crystal, space group, experimental value, functional, result
defect chalcopyrite ZnGa₂Te₄, -, "band gap 1.35 eV (defect chalcopyrite, 298 K, structure uncertain)", HSE06 hybrid DFT, theoretical min. direct gap 1.93 eV
geikielite (MgTiO3), R-3, "band gap 3.7 eV (298 K), density 4 g/cm³", r2SCANh, theoretical min. direct gap 5.04 eV; crystal density 3.93 g/cc; energy above the convex hull of competing phases -19 meV per atom
gittinsite (CaZrSi₂O₇), -, -, HSE06 hybrid DFT, theoretical min. direct gap 6.64 eV
Li2Si2O5, Ccc2, density 2.454 g/cm³ (orthorhombic), HSE06 hybrid DFT, theoretical min. direct gap 7.23 eV; crystal density 2.44 g/cc; energy above the convex hull of competing phases -3 meV per atom
CaGeTe₂, "P4/mmm, No. 123", -, HSE06 hybrid DFT, theoretical min. direct gap 1.07 eV; crystal density 5.15 g/cc
MgHgGe₂P₄, "I4̄, No. 82", -, HSE06 hybrid DFT, theoretical min. direct gap 1.77 eV; theoretical band gap including spin-orbit coupling 1.75 eV
Mg₅CdS₆, "P31m, No. 157", -, HSE06 hybrid DFT, theoretical min. direct gap 4.07 eV
layered perovskite Sr₂Nb₂O₇, "Cmc2₁, No. 36", "band gap 4.0 eV (layered perovskite), density 5.206 g/cm³ (from XRD lattice parameters)", HSE06 hybrid DFT, theoretical min. direct gap 4.42 eV; crystal density 5.15 g/cc; energy above the convex hull of competing phases -17 meV per atom
KCdZn₂(BO₃)₂F, "P3̄1c, No. 163", -, HSE06 hybrid DFT, theoretical min. direct gap 5.05 eV
TiOSe, "P2₁3, No. 198", -, HSE06 hybrid DFT, theoretical min. direct gap 2.39 eV; theoretical band gap including spin-orbit coupling 1.81 eV
γ-In2Se3, P61, "band gap 2.0 eV (γ, approximate)", HSE06 hybrid DFT, theoretical min. direct gap 1.95 eV
AlAsO₃, "R3̄, No. 148", -, HSE06 hybrid DFT, theoretical min. direct gap 5.86 eV
ordered Mg₀.₇₅Zn₀.₂₅Se, "Pmn2₁, No. 31", -, HSE06 hybrid DFT, theoretical min. direct gap 3.34 eV
rhombohedral Sb₂Te₃, -, -, HSE06 hybrid DFT, theoretical min. direct gap 0.26 eV
zincblende CdTe, -, "band gap 1.44 eV (β, 300 K)", HSE06 hybrid DFT, theoretical min. direct gap 1.51 eV
NaAlSi₂N₄, "I4̄, No. 82", -, HSE06 hybrid DFT, theoretical min. direct gap 4.83 eV